{"compound": "CuIn₂AsS₂", "space_group": "I4̄m2, No. 119", "method": "r²SCAN", "lightness (L*)": 60, "CIELAB a*": -4, "b*": 0.00, "chroma C*": 4}